When an interstitial Cl atom (Cl_i) in Al1 N2 Ti1 (space group #141) (another low site, Cl takes a site of N and pushes that atom out, Cl next to 3 Al and 3 Ti and 5 N, host N displaced off the lattice sites, 0.24 Å from the nearest ideal N site) is calculated with RPBE on rescaled r2SCAN geometries (remark: not checked against measurements; the small cell strains the interstitial, raising its energy), the relative site energy vs. the most stable r2SCAN site, Cl next to 3 Al and 3 Ti and 5 N, with host N displaced off the lattice sites, ZPE not included is 0.10 eV.